Computed values

Formula	Method	E_f [eV atom⁻¹]	experiment
rutile NbO2	DFT (PBEsol)	-2.65	formation enthalpy -797 kJ/mol, or -2.75 eV/atom (rutile type)